| Formula | Space group | Theory | Result |
|---|---|---|---|
| NdCu₂Si₂ | I4/mmm | r²SCAN | C_abs/V of a small sphere in water (400–700 nm) 15 μm²/μm³; C_abs/V of a small sphere in water (700–1350 nm) 6.7 μm²/μm³ |
| Rb2LiNiCl6 | P-3m1 | r2SCAN+U+rVV10 | CIE 1976 lightness 31; CIELAB a* 4; b* value -19; C*_ab 19 |
| Pd₂TiTe₃ | P2₁/m | r2SCAN+rVV10 | Drude plasma frequency 2.56 eV; square root of the mean-square Fermi velocity 2.93 ×10⁵ m/s; interconnect figure of merit ρλ 24.8 ×10⁻¹⁶ Ω m²; ω_p,min 1.60 eV; maximum plasma energy ħω_p 3.57 eV; ρ × λ (best axis) 13.4 ×10⁻¹⁶ Ω m² |
| Ba3Sb2F | Cmcm | r2SCAN+rVV10 | electric field gradient V_zz at F -0.45 ×10²¹ V/m²; fluorine electric field gradient (EFG) asymmetry parameter 0.43 |
| Mn₂CrO₅ | P2/c | r2SCAN+U | bulk modulus B 197 GPa |
| Ca2LaTaN4 | Pmn21 | r2SCAN shifted to the HSE06 gap | index of refraction for a-polarized light (589 nm) 2.46; n_b(589 nm) 2.39; real part of the refractive index for E ∥ c at 589 nm 2.40 |
| Co2AuAl3 | P4/mmm | r²SCAN | reflectance at 450 nm 45 %; reflectance at 550 nm 43 %; reflectance at 633 nm 42 %; reflectance at 650 nm 43 % |
| C₁₃H₉CoNO₅ | Imma | r2SCAN+rVV10 | occupation n_2p per N atom 2.2; mean energy of the filled nitrogen 2p states measured from the valence band edge -8.15 eV; occupation n_1s per H atom 0.6; mean energy of the filled hydrogen 1s states measured from the valence band edge -7.52 eV; occupation n_3d per Co atom 7.2; mean energy of the filled cobalt 3d states measured from the valence band edge -2.16 eV |
| ScZn₁₁Ge | C2/m | r²SCAN | hyperbolic bandwidth 0.00 eV; average interband ε₂ between 800 and 2500 nm 57 |
| Pt₂Ag₄Au₃ | P1̄ | r²SCAN | mean Pt Bader volume 18.3 Å³; mean Ag Bader volume 15.2 Å³; mean Au Bader volume 18.0 Å³ |
| EuSb₂O₄Cl | P4/mmm | r²SCAN | density-of-states mass of conduction electrons 7.8 m₀; effective density of states at the conduction band edge at 300 K 5.5e+20 cm⁻³; energy offset of the next same-spin conduction band 2.74 eV; effective mass of holes 0.93 m₀; hole DOS mass m_dh 1.7 m₀; N_V (300 K) 5.7e+19 cm⁻³ |
| calcium pyrotantalate | Fd3̄m | r²SCAN | electric field gradient V_zz at Ca -9.08 ×10²¹ V/m²; calcium electric field gradient (EFG) asymmetry parameter 0.00; Ca quadrupolar coupling magnitude 8.95 MHz; highest pure quadrupole resonance frequency of calcium 1.92 MHz; electric field gradient V_zz at Ta 6.61 ×10²¹ V/m²; tantalum electric field gradient (EFG) asymmetry parameter 0.00 |